[r2SCAN+rVV10] SiTe2 [P42/nmc]: ρ_calc = 4.98 g/cm³, energy relative to competing phases = 62 meV atom⁻¹, crystal binding energy relative to isolated atoms = 3.30 eV/atom; vs measured: SiTe2 (CdI2 type, P-3m1): density = 4.39 g/cm³ (pycnometry)